DFT results

Crystal & Symmetry & Case & Functional & Result \\
\hline
Al5 W1 & P6322 & - & DFT (r2SCAN) & maximum phonon energy 52 meV \\
B1 BaTe & - & 600 K & r²SCAN+rVV10 & κ_lat 4.1 W/m-K; κ_L (isotopically pure) 4.1 W/m-K; lattice thermal conductivity at a grain size of 100 nm 3.2 W/m-K; lattice thermal diffusivity 4.3 mm²/s; isochoric heat capacity per unit volume 0.96 MJ/(m³ K); heat-capacity-weighted mean anharmonic linewidth relative to frequency (%) 2.4 \\